Formula, Case, Theory, Remark, Shortest Zr–O bond [Å], Maximum bond distance r_max(Zr–O) [Å], Surface–adsorbate Zr–Cl bond length [Å]
"hydroxylated monoclinic ZrO2(-111), with 4.5 bridging OH per nm²", "surface Zr atom (bonded to 6 O, and to Cl of the adsorbate; 1.5 Å below the adsorbate-free surface's top heavy atom) beside reacted SOCl2 (split into OS (on O and Zr), HCl (with H from the slab, on Zr) and Cl (on Zr)), coverage 0.75 per nm²", r²SCAN+rVV10, other products may be lower, 2.06, 2.34, 2.64